{"compound": "KPbCoH₆", "space_group": "#8", "method": "DFT-PBEsol", "E_f [eV/atom]": -0.1}
{"compound": "PtAs₂O₂", "space_group": "#166", "method": "r2SCAN+rVV10", "V/N [Å3/atom]": 16}
{"compound": "Cu₅HF₄", "space_group": "#166", "method": "vdW-DF", "D(E) averaged from about 0.2 eV below to about 0.2 eV above EF [states/eV per atom]": 0.344}
{"compound": "In3Al2P4As", "space_group": "R3m", "method": "DFT-r2SCAN", "directional harmonic mean hole mass ⟨1/mh*⟩⁻¹ [m_0]": 0.248}
{"compound": "TaMo₂W₃Al₂", "space_group": "#5", "method": "AM05", "remark": "doubtful: it includes the strain energy of another functional's geometry", "E_f [eV/atom]": -0.2}
{"compound": "NiCo6Ag", "space_group": "P4/mmm", "method": "optPBE-vdW", "D(E) averaged from about 0.2 eV below to about 0.2 eV above EF [states/eV per atom]": 1.234, "spin polarisation of the electronic states near the Fermi level [%]": -76.40, "highest spin magnetic moment among all atomic sites [μB]": 1.709}
{"compound": "Ag₄NiPtSe₄", "space_group": "#8", "method": "DFT-PBEsol", "mass per unit volume [g/cm3]": 8.715, "average distance from each atom to its closest neighbor [angstrom]": 2.493, "a-axis length [angstrom]": 9.504, "lattice constant b [angstrom]": 3.514, "unit-cell parameter c [angstrom]": 11.42, "lattice parameter β (conventional cell) [deg]": 90.64}
{"compound": "ZnTe", "space_group": "P6422", "system": "-3% biaxial strain in the (10-10) plane, other dimensions held", "method": "DFT-r2SCAN", "CBM effective mass [m_0]": 0.24, "observed": "unstrained ZnTe (cubic, F-43m): electron mass 0.122 m_e"}
{"compound": "Sr2Mg2SiGa", "space_group": "P21/m", "method": "DFT-HSE06", "remark": "doubtful: it includes the strain energy of another functional's geometry", "E_f [eV/atom]": -0.4}
{"compound": "C₃₀H₁₈", "space_group": "#14", "method": "MS1", "calculated energy band gap [eV]": 2.7}
{"compound": "Cu₂HgPbS₃Se", "space_group": "#9", "method": "DFT-PBEsol", "calculated energy band gap [eV]": 0.0}
{"compound": "HfSnPtS₆", "space_group": "#162", "method": "rev-vdW-DF2", "calculated energy band gap [eV]": 1.3}